First-principles data

Within r2SCAN molecular dynamics, one impact of a neutral 35 eV Ar atom on amorphous Al2O3 with fluorine, reconstructed (incidence along the surface normal, impact parameter 1.32 Å with respect to F at height 0.7 Å and 1.45 Å with respect to Al at depth 0.5 Å, surface temperature 0 K, depth counted downward from the top host atom) (remark: one trajectory, not a mean; a learned potential made the glass) is found to have a projectile KE after 1 fs of 35.02 eV, a projectile KE after 6 fs of 34.90 eV, a projectile KE after 11 fs of 33.85 eV, a projectile KE after 16.1 fs of 29.88 eV, a projectile KE after 21.4 fs of 25.83 eV and a projectile KE after 27.1 fs of 21.69 eV.
One impact of a neutral 75 eV Ar atom on Si(100)-(2×1), with one Cl on each dimer atom (incident along the normal, aimed at a point 0.1 Å from the middle of the widest gap between the top atoms, on a line that passes 1.90 Å from Si 1.2 Å below the top and 0.15 Å from Si 2.5 Å below the top, slab at 0 K, depths below the host's highest atom, negative above it) was studied in r2SCAN molecular dynamics (remark: one trajectory, not a mean), where its projectile KE after 21.3 fs equals 73.74 eV, its projectile KE after 24.7 fs equals 71.63 eV, its projectile KE after 33.9 fs equals 18.90 eV, its projectile KE after 44.3 fs equals 1.71 eV, its projectile KE after 187.4 fs equals 0.02 eV and its projectile KE after 355.4 fs equals 0.04 eV.